Computed values

rev-vdW-DF2 gives Al(CH₃)₂(a) + RuF₅(a) → Al(CH₃)₂F(a) + RuF₄(a) on a Ru(0001) surface (remark: this method missed its lab check; only an estimate, as no saddle converged; a reactant or product has no intact minimum; the top lies below the separated reactants or products) an E<sub>TS</sub> − E<sub>IS</sub>, with the reactants adsorbed separately as the initial state of -0.28 eV. rev-vdW-DF2 predicts that the surface reaction MoO(OH)Br<sub>2</sub>(ads) + H(ads) → MoOBr<sub>2</sub>(ads) + H<sub>2</sub>O(ads) on Mo(110) (remark: this method missed its lab check; only an estimate, as no saddle converged; further bonds break past the saddle; the top lies below the separated reactants or products) has an E<sub>TS</sub> − E<sub>IS</sub>, with the reactants adsorbed separately as the initial state of 1.30 eV.